Simulation summary

Crystal  Space group  System  Method  Remark  Result
Ba₄O₃  P-43m  (1 0 0) surface, terminated by a half-occupied layer of O over 2 Ba, from the bulk band edges  HSE  -  ionization potential (IP) 2.48 eV
monoclinic ZrO₂  -  Hf_Zr–La_Zr complex  PBE0  -  E(0/1−) - E_VBM 1.14 eV
ScVO₄  Cmcm  point defect Va_O, at (0, 0.24, 0.04), Wyckoff 8f, defect E_form minimized over allowed chemical potentials  r²SCAN with HSE06 band edges  further charges may be stable  defect formation energy at mid-gap 1.47 eV
Zr0.75Ce0.25O2  P21/c  random alloy  HSE  -  bandgap calculated with spin–orbit coupling (SOC) 3.62 eV